{"compound": "bixbyite In2O3", "space_group": "Ia-3", "system": "Mo on In's site next to N on O's site, charge +1, spin 1/2, on the In site with 6 O at a mean 2.19 Å, about C1 symmetry, nucleus: Mo with 1 N at 1.76 Å and 5 O at 1.99 to 2.21 Å, part of the defect and with the most spin", "method": "PBEsol on HSE06 geometries", "remark": "transition-metal guests' couplings missed their lab check; not a gapped ground state in this method; the orbital term is left out, and may be large", "isotropic ⁹⁵Mo hyperfine coupling a [MHz]": 42.3, "axial ⁹⁵Mo hyperfine coupling b (A∥ = a + 2b) [MHz]": 23.0}